DFT results

[r2SCAN molecular dynamics] aminated monoclinic HfO2(001), with 3.8 bridging NH2 and 3.8 bridging OH per nm², then modified (added HF: 0.9 per nm²), recoil ejection of F from the surface, kick along the outward normal to the F atom, which has 2 F-Hf bonds to the surface and lies 1.60 Å below the highest atom, 1.06 nm² cell at 0 K, one trajectory after a recoil of 10.18 eV (remark: the fragment may still share charge with the slab where its flight was stopped): force pulling the F back (at 5.38 fs) = 2.52 eV/Å, force pulling the F back (at 11.12 fs) = 2.32 eV/Å, force pulling the F back (at 16.24 fs) = 1.60 eV/Å, force pulling the F back (at 22.74 fs) = 1.25 eV/Å, force pulling the F back (at 28.41 fs) = 1.05 eV/Å, force pulling the F back (at 35.51 fs) = 0.97 eV/Å
[r2SCAN molecular dynamics] rearranged amorphous Al2O3 with F, recoil ejection of F from the surface, PKA: F with 2 F–Al bonds to the surface, depth from topmost atom: 1.58 Å, E_PKA = 9.44 eV, direction: outward normal, cell: 1.11 nm², temperature: 0 K, one trajectory (remark: a learned potential made the glass): force pulling the F back (at 60.2 fs) = 0.45 eV/Å